We ran PBE0-D3(BJ)//ωB97X-D3(BJ) on the product complex of the gas-phase abstraction WF6 + SiCl3 → WF5 + SiCl3F (doublet) (remark: not checked against measurements; strong spin-orbit coupling is left out) and found that its relative enthalpy at 298 K (vs. separated reactants) is -159.0 kJ mol⁻¹. When the product complex of the gas-phase protolysis Ti(N(CH3)2)4 + HCl → Ti(N(CH3)2)3Cl + HN(CH3)2 (singlet) is calculated with ωB97M-V//ωB97X-D3(BJ) (remark: not checked against measurements), the relative enthalpy at 298 K (vs. separated reactants) is -139.0 kJ mol⁻¹.